Computed values

crystal	space group	system	method	remark	result
trigonal MgCuAs (magnesium copper arsenide)	P3m1, #156	-	AM05	-	average DOS within approximately ±0.2 eV of the Fermi level 0.124 states/eV per atom
(110) cubic Zr-Au-Ga compound ZrAu2Ga surface	Fm-3m, #225	9.3 Å thick layer	PBEsol+SOC	-	average DOS within approximately ±0.2 eV of the Fermi level 0.668 states/eV per atom
Ti4CoNi3	Amm2	-	HSEsol	-	average DOS within approximately ±0.4 eV of the Fermi level 0.463 states/eV per atom
orthorhombic Mn-Co-Al compound Mn2Co3Al	Cmmm, #65	-	GGA-PBEsol	-	bulk elastic modulus 221 GPa
orthorhombic CdWSe4 (cadmium tungsten selenide)	Pnc2, #30	-	revTPSS	doubtful: it includes the strain energy of another functional's geometry	formation energy per atom -0.1 eV atom⁻¹
NbPt2	Immm	(100) surface, 7.0 Å film	HSE03+SOC	-	computed band gap E_g 0.0 eV
(010) monoclinic In3Ga2P3Sb2 surface	Cm, #8	4.2 Å thick layer	HISS	-	computed lowest direct band-gap energy E_dir 2.522 eV
(001) tetragonal W-Cr compound WCr surface	P4/nmm, #129	6.0 Å thick layer	GGA-PBEsol	-	surface formation energy 4.1 J/m²
(100) monoclinic Sc-Zr-Au compound ScZr2Au6 surface	C2/m, #12	4.3 Å thick layer	r²SCAN+SOC	-	average DOS within approximately ±0.2 eV of the Fermi level 0.713 states/eV per atom
tetragonal Mn-Co-Ga compound MnCoGa2	P4/mmm, #123	-	r²SCAN	doubtful	average DOS within approximately ±0.4 eV of the Fermi level 0.502 states/eV per atom; spin polarization around the Fermi energy -12.04 %; max. atomic spin moment m_s 3.377 μ_B
Ni2AuSn4	R-3m	Li substituting for Au, 1 in 4	SOGGA	doubtful: it includes the strain energy of another functional's geometry	ΔE_sub 0.2 eV
(100) tetragonal Ca-Mg-Cu compound CaMg2Cu4 surface	I4/mmm, #139	16.4 Å thick layer	HSE	-	average DOS within approximately ±0.2 eV of the Fermi level 0.329 states/eV per atom